DFT results

Formula  Symmetry  Case  Method  Remark  Initial-state Si 2p binding-energy shift from the perfect crystal (one atom 3.0 Å from the defect's centre) [eV]  Initial-state Si 2p binding-energy shift from the perfect crystal (one atom 3.4 Å from the defect's centre) [eV]  Initial-state Si 2p binding-energy shift from the perfect crystal (one atom 6.2 Å from the defect's centre) [eV]
HfSiO$_4$  I4$_1$/amd  complex of a missing O atom and a La-for-Hf substitution, q = +1  r2SCAN  such values missed their lab check; the frozen core may make Si's shifts 10 to 20% too large  0.06  0.76  0.60